Simulation summary

[vdW-DF2] H2Se/NiSi(010) adsorption system, bare substrate, Pnma axes with b < a and b < c, coverage 0.89 per nm², intact (remark: the thin slab distorts; the surface is metastable, as it has a lower form; at best metastable, as a reacted form is lower in r2SCAN+rVV10): shortest bond from adsorbate Se to surface Ni = 2.66 Å